At the DFT-HSE06 level, Bi1 Cd9 Mg6 Se14 [Cm] (remark: doubtful: a hybrid seldom loses a moment, so this one has probably kept a false state from its start) shows a calculated widest DOS gap near the Fermi level EF of 1.043 eV, a calculated HOMO-LUMO gap of 0.000 eV and a maximum site-projected spin moment of 0.000 μ_B.
At the DFT-HSE06 level, Cs_K^× in ordered Cs0.5K0.5InPb [P4mm] (relative to the pure elements, supercell of 24 atoms) (remark: doubtful: it includes the strain energy of another functional's geometry) shows an energy of formation of -0.03 eV.